DFT results

Pd₈PI (P-4, tetragonal), +2% uniaxial deformation along [110] / DFT-PBEsol / density of states N(E) averaged over approximately EF ± 0.2 eV 0.486 states/eV per atom
PbSiCSn (P3m1, trigonal) / rev-vdW-DF2 / density of states N(E) averaged over approximately EF ± 0.2 eV 0.310 states/eV per atom
MnS (P6₃/mmc, hexagonal) / DFT (LDA) (remark: doubtful) / density of states N(E) averaged over approximately EF ± 0.2 eV 0.300 states/eV per atom
TaNbC₂ (P4/mmm, tetragonal) / r2SCAN+rVV10 / density of states N(E) averaged over approximately EF ± 0.2 eV 0.318 states/eV per atom / mean Fermi speed 9.005 10⁵ m/s
MoTiTe₄ (P-6m2, hexagonal) / DFT-r2SCAN / density of states N(E) averaged over approximately EF ± 0.2 eV 0.223 states/eV per atom
MoReS4 (P-6m2), at 6 GPa / DFT (LDA) / density of states N(E) averaged over approximately EF ± 0.2 eV 0.464 states/eV per atom
Zr (Ibam, orthorhombic) / DFT-PBE / density of states N(E) averaged over approximately EF ± 0.2 eV 1.044 states/eV per atom
MoVSeTe3 (P3m1) / DFT (LDA) (remark: doubtful) / density of states N(E) averaged over approximately EF ± 0.2 eV 0.442 states/eV per atom / spin polarization around the Fermi energy -5.33 %
Sn₂In₄Au₃ (P-3m1, trigonal) / DFT-PBE / density of states N(E) averaged over approximately EF ± 0.2 eV 0.345 states/eV per atom
AlCuPt₂ (I-4m2, tetragonal) / DFT-PBEsol / density of states N(E) averaged over approximately EF ± 0.2 eV 0.374 states/eV per atom / mean Fermi speed 6.584 10⁵ m/s / G_Hill 45.28 GPa / polycrystalline Young's modulus (Hill) 126.9 GPa / second-order elastic constant C11 248.8 GPa / second-order elastic constant C12 207.6 GPa
NiCoFe₂ (P-6m2, hexagonal) / DFT-r2SCAN / density of states N(E) averaged over approximately EF ± 0.2 eV 0.949 states/eV per atom / mean Fermi speed 2.663 10⁵ m/s / spin polarization around the Fermi energy -73.43 % / largest single-site spin moment (m_max) 2.655 μB
KSb₂ (Fd-3m, cubic), fixed KBi₂ cell / DFT-r2SCAN (remark: doubtful) / density of states N(E) averaged over approximately EF ± 0.2 eV 0.829 states/eV per atom
Ti₂NO (R-3m, rhombohedral) / DFT-PBEsol / density of states N(E) averaged over approximately EF ± 0.2 eV 0.395 states/eV per atom / mean Fermi speed 5.416 10⁵ m/s
Ti₄CN₃ (Pm-3m, cubic) / RPBE / density of states N(E) averaged over approximately EF ± 0.2 eV 0.377 states/eV per atom / G_Hill 196.5 GPa / polycrystalline Young's modulus (Hill) 470.6 GPa / second-order elastic constant C11 557.7 GPa / second-order elastic constant C12 110.3 GPa / second-order elastic constant C44 180.1 GPa
RuHgAs₂ (R3m, rhombohedral), fixed PbRuAs₂ cell / DFT-PBEsol / density of states N(E) averaged over approximately EF ± 0.2 eV 0.851 states/eV per atom / mean Fermi speed 3.460 10⁵ m/s
VTiTa₂C₄ (C2/m, monoclinic) / DFT-PBE / density of states N(E) averaged over approximately EF ± 0.2 eV 0.425 states/eV per atom